Y3As2Bi (space group No. 164), ordered, space group P-3m1, 33% unlike pairs
functional: HSE
D(E) averaged from about 0.4 eV below to about 0.4 eV above EF: 0.137 states/eV per atom

Ti4Ru2NiAl9 (space group No. 99), under uniaxial strain of +3% in the [001] direction, other dimensions fixed
functional: rMS-RPBEl
D(E) averaged from about 0.4 eV below to about 0.4 eV above EF: 0.675 states/eV per atom

Ta2NbC3 (space group No. 63)
functional: AM05
D(E) averaged from about 0.4 eV below to about 0.4 eV above EF: 0.315 states/eV per atom

NpSi2 (neptunium disilicide) (space group No. 15), ε_biax = +4.5% in the (001) plane, all other strains zero
functional: r²SCAN
D(E) averaged from about 0.4 eV below to about 0.4 eV above EF: 0.887 states/eV per atom
maximum atom-resolved spin moment: 3.817 μB

r-TiAl2
functional: HSE
D(E) averaged from about 0.4 eV below to about 0.4 eV above EF: 0.311 states/eV per atom

Mo6Co7 (space group R-3m), +2.4% uniaxial strain along [0001]
functional: v2-sregTM
D(E) averaged from about 0.4 eV below to about 0.4 eV above EF: 1.278 states/eV per atom
spin polarisation in the vicinity of the Fermi level: -11.47 %
maximum atom-resolved spin moment: 1.361 μB

Pt3TiTeSe7 (space group Cm), +1.6% biaxial strain in the (001) plane
functional: DFT-LDA
D(E) averaged from about 0.4 eV below to about 0.4 eV above EF: 0.256 states/eV per atom

AgCu2GaS4 (space group No. 31), uniaxial [001] strain of -2%
functional: BLYP
D(E) averaged from about 0.4 eV below to about 0.4 eV above EF: 0.672 states/eV per atom

ScTi2NbO7 (space group No. 63), at the lattice parameters of Lu2ScNbO7
functional: optPBE-vdW
D(E) averaged from about 0.4 eV below to about 0.4 eV above EF: 0.559 states/eV per atom
spin polarisation in the vicinity of the Fermi level: 61.30 %
maximum atom-resolved spin moment: 0.739 μB

Ag3GeS4 (space group No. 31), uniaxial [001] strain of -2%
functional: r2SCAN-L
D(E) averaged from about 0.4 eV below to about 0.4 eV above EF: 0.641 states/eV per atom

Sr3MnN3 (space group No. 176), spin polarisation off
functional: r²SCAN
D(E) averaged from about 0.4 eV below to about 0.4 eV above EF: 0.693 states/eV per atom

Co12Ag3Pd (space group No. 187)
functional: r²SCAN
D(E) averaged from about 0.4 eV below to about 0.4 eV above EF: 0.793 states/eV per atom
spin polarisation in the vicinity of the Fermi level: -66.07 %
maximum atom-resolved spin moment: 1.940 μB

TiReS4 (space group No. 164)
functional: r²SCAN
D(E) averaged from about 0.4 eV below to about 0.4 eV above EF: 0.576 states/eV per atom
maximum atom-resolved spin moment: 0.008 μB

Ni4Cu5Ru3 (space group No. 156)
functional: HSE
D(E) averaged from about 0.4 eV below to about 0.4 eV above EF: 0.386 states/eV per atom
spin polarisation in the vicinity of the Fermi level: -44.99 %
maximum atom-resolved spin moment: 1.664 μB

Sr2PtAuAl12 (space group No. 139)
functional: r²SCAN
D(E) averaged from about 0.4 eV below to about 0.4 eV above EF: 0.232 states/eV per atom

NbWZr2S8 (space group No. 156)
functional: optB86b-vdW
D(E) averaged from about 0.4 eV below to about 0.4 eV above EF: 0.365 states/eV per atom

CdSiAs2 (space group Cm)
functional: MS-B86bl
D(E) averaged from about 0.4 eV below to about 0.4 eV above EF: 0.261 states/eV per atom

Hf4CB (space group No. 109), at the lattice parameters of Hf4CN
functional: r2SCAN+rVV10
D(E) averaged from about 0.4 eV below to about 0.4 eV above EF: 0.662 states/eV per atom

FeOF (space group P41212)
functional: GGA-PBEsol
remark: not the ground state
D(E) averaged from about 0.4 eV below to about 0.4 eV above EF: 0.825 states/eV per atom
spin polarisation in the vicinity of the Fermi level: -61.02 %
maximum atom-resolved spin moment: 2.802 μB
expt.: FeOF (tetragonal, P42/mnm): ordered moment = 4.8 μB (for Fe, neutron diffraction)

TaWV2S8 (space group Pmm2), spins alternating (010) planes
functional: BEEF-vdW
D(E) averaged from about 0.4 eV below to about 0.4 eV above EF: 0.435 states/eV per atom
spin polarisation in the vicinity of the Fermi level: -10.74 %
maximum atom-resolved spin moment: 1.104 μB

SrFe7O12 (space group No. 204)
functional: AM05
D(E) averaged from about 0.4 eV below to about 0.4 eV above EF: 0.926 states/eV per atom
spin polarisation in the vicinity of the Fermi level: -70.75 %
maximum atom-resolved spin moment: 2.414 μB

CuMoO4 (cupric molybdate) (space group No. 125)
functional: WC
D(E) averaged from about 0.4 eV below to about 0.4 eV above EF: 0.668 states/eV per atom
spin polarisation in the vicinity of the Fermi level: -57.78 %
maximum atom-resolved spin moment: 0.576 μB

UPt4B (space group No. 191)
functional: PBEsol+SOC
D(E) averaged from about 0.4 eV below to about 0.4 eV above EF: 1.215 states/eV per atom
maximum atom-resolved spin moment: 1.758 μB
largest absolute orbital contribution to an atom's magnetic moment: 3.038 μB

Mn2RuSn (space group F-43m), spins up-up-down-down
functional: r²SCAN
D(E) averaged from about 0.4 eV below to about 0.4 eV above EF: 0.625 states/eV per atom
maximum atom-resolved spin moment: 3.844 μB